First-principles data

Within r²SCAN+rVV10, (111)-oriented bixbyite-phase Y2O3 with HBr adsorbed on its previously bare surface at an areal density of 9.3 nm⁻² (1.94 nm² cell) (remark: a rebuilt layer, which a real surface needn't reach; from a provisional projection) is found to have an ICOHP(Br-Y), mean for added Br bonded to 3 Y of -2.15 eV and a mean Br-Y bond order (ICOBI) for added Br bonded to 3 Y of 0.34.